Computed values

| formula | functional | remark | energy of mixing from Pd and Au in the Fm-3m structure [meV/atom] |
|---|---|---|---|
| L12 AuPd3 | r²SCAN | doubtful: it includes the strain energy of another functional's geometry | -61.96 |